interstitial O atom beneath the IrSi(011) surface with Si termination, with b < a < c, 10.2 O/nm² adsorbed layer (8 per cell), its most weakly bound atom at the lowest-energy site at depths up to 2.15 Å, the rest of the layer staying on the surface | rev-vdW-DF2 (remark: the layer reconstructs the surface, and other reconstructions may be lower; a whole plane shifted sideways, so it may depend on the slab's size) | O z-coordinate relative to the top atoms of the clean slab (positive towards vacuum): -0.09 Å | distance from the oxygen atom to its nearest silicon neighbor: 1.69 Å | nearest-neighbor O–O distance between this atom and the rest of the layer: 2.35 Å | QTAIM charge of O: -1.50 e
subsurface interstitial O under the stepped Rh(211) surface, 1.4 O atoms/nm², most stable site 2.15 to 4.3 Å deep | rev-vdW-DF2 | O z-coordinate relative to the top atoms of the clean slab (positive towards vacuum): -2.97 Å | distance from the oxygen atom to its nearest rhodium neighbor: 1.91 Å | QTAIM charge of O: -0.81 e